Computed values

Compound  Space group  Case  Theory  Energy relative to the unstrained cell [meV/atom]  Mean in-plane stress, positive in tension [GPa]
Mo3W  P2/m, monoclinic  (001) in-plane biaxial strain of +3%, no out-of-plane cell relaxation  EAM (force field)  54.49  17.26